Simulation summary

GaIn₄Sb₂As₃ (space group Cm)
functional: PBEsol0
remark: doubtful: it includes the strain energy of another functional's geometry
mixing enthalpy with respect to Imm2 In₄GaAs₅ and Imm2 In₄GaSb₅: 23.16 meV per atom